Calculated properties

| formula | space group | system | method | remark | electron band mass [m_e] |
|---|---|---|---|---|---|
| KScSSe | P3m1, #156 | - | LDA | doubtful | 1.06 |
| Au3K2RbCs3Cl3 | No. 8 | - | PBEsol | - | 0.43 |
| Sr<sub>2</sub>AuAs | R-3m, #166 | - | PBEsol | doubtful: the gap is so narrow that the bands may be inverted | 0.19 |
| CsTlY<sub>2</sub>Se<sub>4</sub> | P-6m2, #187 | - | PBEsol | - | 0.63 |
| Al<sub>4</sub>BN<sub>5</sub> | R3m, #160 | - | HSE06 | - | 0.38 |
| Al<sub>2</sub>BPAs<sub>2</sub> | P3m1, #156 | - | PBEsol | - | 0.17 |
| CdHgZn<sub>2</sub>S<sub>4</sub> | R3m, #160 | - | r2SCAN+rVV10 | - | 0.14 |
| In5AlP6 | Pmm2 | - | r2SCAN | - | 0.11 |
| LiHg<sub>2</sub>AlSe<sub>4</sub> | I-4, #82 | - | r2SCAN | - | 0.16 |
| Na<sub>2</sub>Mg<sub>2</sub>SbAs | P4/nmm, #129 | periodic 2/2 multilayer | r2SCAN | - | 0.18 |
| BiGaO<sub>2</sub>S | P4mm, #99 | - | r2SCAN | - | 0.31 |
| Hf3SrBaO8 | Cm | - | vdW-DF-cx | - | 0.74 |
| KNa<sub>2</sub>N<sub>9</sub> | C2/m, #12 | - | PBEsol | doubtful | 1.23 |
| Zn<sub>2</sub>SnSiAs<sub>4</sub> | I-42m, #121 | - | TASK | - | 0.17 |
| SrCa<sub>4</sub>CdSe<sub>6</sub> | C2/m, #12 | - | r2SCAN | - | 0.31 |
| Na<sub>3</sub>AgBr<sub>3</sub>I | Pm-3m, #221 | - | r2SCAN | - | 0.30 |